Computed values

- IrMgP (Pnma), (100) surface, 9.5 Å film: GGA-PBEsol N(E) within ~0.2 eV of EF 0.440 states/eV per atom
- Pd₃Mn₂ (I4/mmm), (001) surface, 15.5 Å film: GGA-PBEsol (remark: not the ground state) N(E) within ~0.2 eV of EF 0.471 states/eV per atom, spin polarization P close to the Fermi level -16.52 %, maximum atom-resolved spin moment 3.883 μB
- PdRh₃ (P4/mmm), (110) surface, 7.6 Å film: HISS (remark: doubtful) N(E) within ~0.2 eV of EF 0.878 states/eV per atom
- FeNiSe4 (C2/m), sheet, 1 layer: r2SCAN+rVV10 N(E) within ~0.2 eV of EF 0.343 states/eV per atom, spin polarization P close to the Fermi level -58.93 %, maximum atom-resolved spin moment 1.982 μB
- TaHfSi (I4/mmm): HSE N(E) within ~0.2 eV of EF 0.324 states/eV per atom
- NiPt₂Mg₈ (C2/m), (110) surface, 12.8 Å film: r²SCAN N(E) within ~0.2 eV of EF 0.365 states/eV per atom
- Nb₃TaO₈ (Immm), (001) surface, 10.5 Å film: GGA-PBEsol N(E) within ~0.2 eV of EF 0.488 states/eV per atom
- Au₂Ni, film, in (001) orientation,, about 13 Å thick, with Pd for the outermost Au: DFT-LDA N(E) within ~0.2 eV of EF 1.140 states/eV per atom, spin polarization P close to the Fermi level -59.75 %, maximum atom-resolved spin moment 0.582 μB